Crystal  Case  Functional  Remark  Result
gaseous TeH  name: tellurium monohydride  G0W0@ωB97X-D3(BJ)//ωB97X-D3(BJ)  not checked against measurements  ionisation energy of occupied level 7, counted from the highest, degenerate levels grouped 20.7 eV
gaseous PdMe2  name: dimethylpalladium  G0W0@ωB97X-D3(BJ)//ωB97X-D3(BJ)  not checked against measurements  ionisation energy of occupied level 7, counted from the highest, degenerate levels grouped 14.1 eV; ionisation energy of occupied level 8, counted from the highest, degenerate levels grouped 14.4 eV; ionisation energy of occupied level 9, counted from the highest, degenerate levels grouped 21.6 eV
gaseous IrBr(CO)3  name: bromotricarbonyliridium  G0W0@ωB97X-D3(BJ)//ωB97X-D3(BJ)  not checked against measurements  ionisation energy of occupied level 7, counted from the highest, degenerate levels grouped 11.8 eV; ionisation energy of occupied level 8, counted from the highest, degenerate levels grouped 15.6 eV; ionisation energy of occupied level 9, counted from the highest, degenerate levels grouped 16.5 eV; ionisation energy of occupied level 10, counted from the highest, degenerate levels grouped 17.1 eV; ionisation energy of occupied level 11, counted from the highest, degenerate levels grouped 17.4 eV; ionisation energy of occupied level 12, counted from the highest, degenerate levels grouped 18.2 eV
gaseous Rh(SiH3)(CO)  name: carbonyl(silyl)rhodium  G0W0@ωB97X-D3(BJ)//ωB97X-D3(BJ)  not checked against measurements  ionisation energy of occupied level 7, counted from the highest, degenerate levels grouped 12.5 eV; ionisation energy of occupied level 8, counted from the highest, degenerate levels grouped 15.5 eV; ionisation energy of occupied level 9, counted from the highest, degenerate levels grouped 15.6 eV; ionisation energy of occupied level 10, counted from the highest, degenerate levels grouped 17.6 eV; ionisation energy of occupied level 11, counted from the highest, degenerate levels grouped 18.7 eV; ionisation energy of occupied level 12, counted from the highest, degenerate levels grouped 34.3 eV
gaseous RuOBr2  name: dibromooxoruthenium  G0W0@ωB97X-D3(BJ)//ωB97X-D3(BJ)  not checked against measurements; a ground state's spin is unsure  ionisation energy of occupied level 7, counted from the highest, degenerate levels grouped 12.3 eV; ionisation energy of occupied level 8, counted from the highest, degenerate levels grouped 13.1 eV; ionisation energy of occupied level 9, counted from the highest, degenerate levels grouped 15.8 eV; ionisation energy of occupied level 10, counted from the highest, degenerate levels grouped 16.3 eV; ionisation energy of occupied level 11, counted from the highest, degenerate levels grouped 24.2 eV; ionisation energy of occupied level 12, counted from the highest, degenerate levels grouped 30.4 eV
gaseous MnH(CO)5  name: pentacarbonylhydridomanganese  G0W0@ωB97X-D3(BJ)//ωB97X-D3(BJ)  not checked against measurements  ionisation energy of occupied level 7, counted from the highest, degenerate levels grouped 16.0 eV; ionisation energy of occupied level 8, counted from the highest, degenerate levels grouped 16.5 eV; ionisation energy of occupied level 9, counted from the highest, degenerate levels grouped 17.3 eV; ionisation energy of occupied level 10, counted from the highest, degenerate levels grouped 19.1 eV; ionisation energy of occupied level 11, counted from the highest, degenerate levels grouped 20.0 eV; ionisation energy of occupied level 12, counted from the highest, degenerate levels grouped 35.1 eV
gaseous Ag(dmae)  name: (2-dimethylaminoethoxo)silver  G0W0@ωB97X-D3(BJ)//ωB97X-D3(BJ)  not checked against measurements  ionisation energy of occupied level 7, counted from the highest, degenerate levels grouped 12.6 eV; ionisation energy of occupied level 8, counted from the highest, degenerate levels grouped 13.1 eV; ionisation energy of occupied level 9, counted from the highest, degenerate levels grouped 13.6 eV; ionisation energy of occupied level 10, counted from the highest, degenerate levels grouped 14.1 eV; ionisation energy of occupied level 11, counted from the highest, degenerate levels grouped 14.5 eV; ionisation energy of occupied level 12, counted from the highest, degenerate levels grouped 15.9 eV
gaseous Ta(NEt)F3  name: (ethylimido)trifluorotantalum  G0W0@ωB97X-D3(BJ)//ωB97X-D3(BJ)  not checked against measurements  ionisation energy of occupied level 7, counted from the highest, degenerate levels grouped 15.9 eV; ionisation energy of occupied level 8, counted from the highest, degenerate levels grouped 16.0 eV; ionisation energy of occupied level 9, counted from the highest, degenerate levels grouped 16.2 eV; ionisation energy of occupied level 10, counted from the highest, degenerate levels grouped 16.4 eV; ionisation energy of occupied level 11, counted from the highest, degenerate levels grouped 16.5 eV; ionisation energy of occupied level 12, counted from the highest, degenerate levels grouped 19.9 eV
gaseous SeI4  name: selenium tetraiodide  G0W0@ωB97X-D3(BJ)//ωB97X-D3(BJ)  -  ionisation energy of occupied level 7, counted from the highest, degenerate levels grouped 13.5 eV; ionisation energy of occupied level 8, counted from the highest, degenerate levels grouped 13.8 eV; ionisation energy of occupied level 9, counted from the highest, degenerate levels grouped 14.3 eV; ionisation energy of occupied level 10, counted from the highest, degenerate levels grouped 19.6 eV
gaseous MoCl5(hmds)  name: (bis(trimethylsilyl)amido)pentachloromolybdenum  G0W0@ωB97X-D3(BJ)//ωB97X-D3(BJ)  not checked against measurements  ionisation energy of occupied level 7, counted from the highest, degenerate levels grouped 11.3 eV; ionisation energy of occupied level 8, counted from the highest, degenerate levels grouped 11.5 eV; ionisation energy of occupied level 9, counted from the highest, degenerate levels grouped 11.7 eV; ionisation energy of occupied level 10, counted from the highest, degenerate levels grouped 12.4 eV; ionisation energy of occupied level 11, counted from the highest, degenerate levels grouped 12.5 eV; ionisation energy of occupied level 12, counted from the highest, degenerate levels grouped 13.6 eV
gaseous FeCpCl  name: chloro(cyclopentadienyl)iron  G0W0@ωB97X-D3(BJ)//ωB97X-D3(BJ)  not checked against measurements  ionisation energy of occupied level 7, counted from the highest, degenerate levels grouped 12.0 eV; ionisation energy of occupied level 8, counted from the highest, degenerate levels grouped 12.3 eV; ionisation energy of occupied level 9, counted from the highest, degenerate levels grouped 13.1 eV; ionisation energy of occupied level 10, counted from the highest, degenerate levels grouped 13.2 eV; ionisation energy of occupied level 11, counted from the highest, degenerate levels grouped 13.7 eV; ionisation energy of occupied level 12, counted from the highest, degenerate levels grouped 13.7 eV
gaseous Co(CO)(NO)(OH2)  name: aqua(carbonyl)(nitrosyl)cobalt  G0W0@ωB97X-D3(BJ)//ωB97X-D3(BJ)  not checked against measurements; spin-contaminated  ionisation energy of occupied level 7, counted from the highest, degenerate levels grouped 9.7 eV; ionisation energy of occupied level 8, counted from the highest, degenerate levels grouped 13.7 eV; ionisation energy of occupied level 9, counted from the highest, degenerate levels grouped 14.9 eV; ionisation energy of occupied level 10, counted from the highest, degenerate levels grouped 14.9 eV; ionisation energy of occupied level 11, counted from the highest, degenerate levels grouped 15.4 eV; ionisation energy of occupied level 12, counted from the highest, degenerate levels grouped 15.5 eV
gaseous MoOClI  name: chloroiodooxomolybdenum  G0W0@ωB97X-D3(BJ)//ωB97X-D3(BJ)  not checked against measurements  ionisation energy of occupied level 7, counted from the highest, degenerate levels grouped 11.6 eV; ionisation energy of occupied level 8, counted from the highest, degenerate levels grouped 12.2 eV; ionisation energy of occupied level 9, counted from the highest, degenerate levels grouped 12.2 eV; ionisation energy of occupied level 10, counted from the highest, degenerate levels grouped 12.8 eV; ionisation energy of occupied level 11, counted from the highest, degenerate levels grouped 13.2 eV; ionisation energy of occupied level 12, counted from the highest, degenerate levels grouped 13.4 eV
gaseous ZrCl3(NSi2H6)  name: trichloro(disilylamido)zirconium  G0W0@ωB97X-D3(BJ)//ωB97X-D3(BJ)  not checked against measurements  ionisation energy of occupied level 7, counted from the highest, degenerate levels grouped 13.2 eV; ionisation energy of occupied level 8, counted from the highest, degenerate levels grouped 14.1 eV; ionisation energy of occupied level 9, counted from the highest, degenerate levels grouped 14.2 eV; ionisation energy of occupied level 10, counted from the highest, degenerate levels grouped 14.6 eV; ionisation energy of occupied level 11, counted from the highest, degenerate levels grouped 17.7 eV; ionisation energy of occupied level 12, counted from the highest, degenerate levels grouped 19.2 eV
gaseous P(OMe)2  name: dimethoxophosphorus  G0W0@ωB97X-D3(BJ)//ωB97X-D3(BJ)  not checked against measurements  ionisation energy of occupied level 7, counted from the highest, degenerate levels grouped 12.7 eV; ionisation energy of occupied level 8, counted from the highest, degenerate levels grouped 12.9 eV; ionisation energy of occupied level 9, counted from the highest, degenerate levels grouped 13.3 eV; ionisation energy of occupied level 10, counted from the highest, degenerate levels grouped 13.6 eV; ionisation energy of occupied level 11, counted from the highest, degenerate levels grouped 15.6 eV; ionisation energy of occupied level 12, counted from the highest, degenerate levels grouped 15.9 eV
gaseous RhCp(CO)(PMe3)  name: carbonyl(cyclopentadienyl)(trimethylphosphine)rhodium  G0W0@ωB97X-D3(BJ)//ωB97X-D3(BJ)  not checked against measurements  ionisation energy of occupied level 7, counted from the highest, degenerate levels grouped 10.9 eV; ionisation energy of occupied level 8, counted from the highest, degenerate levels grouped 12.2 eV; ionisation energy of occupied level 9, counted from the highest, degenerate levels grouped 12.9 eV; ionisation energy of occupied level 10, counted from the highest, degenerate levels grouped 13.2 eV; ionisation energy of occupied level 11, counted from the highest, degenerate levels grouped 13.7 eV; ionisation energy of occupied level 12, counted from the highest, degenerate levels grouped 13.9 eV